DFT results

Task: estimate the DFT-LDA result for AgCu$_{3}$O$_{2}$ (No. 64) (-1% biaxial strain parallel to (001)).
Answer: computed min. direct gap 0.517 eV

Q: What does B3LYP give for KAg3Se2 (C2/m) (+3% biaxial strain in the (010) plane)?
A: The computed min. direct gap is 1.105 eV.

Q: What does DFT (PBEsol) give for Zn$_{3}$InAlO$_{6}$ (No. 160) (-1% biaxial strain parallel to (0001))?
A: The computed min. direct gap is 1.275 eV.

Task: estimate the GW (G₀W₀@PBEsol) result for YScGa$_{4}$N$_{6}$ (No. 8).
Answer: computed min. direct gap 3.564 eV

Task: estimate the HSEsol result for K4CdP2 (R-3m).
Answer: computed min. direct gap 1.578 eV

Q: What does rVV10 give for Pb$_{2}$SnI$_{6}$ (No. 164)?
A: The computed min. direct gap is 1.781 eV.

Q: What does r2SCAN+rVV10 give for W$_{4}$Se$_{3}$Te$_{5}$ (No. 156) (+1.6% biaxial strain parallel to (0001))?
A: The computed min. direct gap is 0.747 eV.

Q: What does r2SCAN+rVV10+SOC give for a 2D sheet of PbO (under an in-plane biaxial strain of +0.75%)?
A: The computed min. direct gap is 3.083 eV.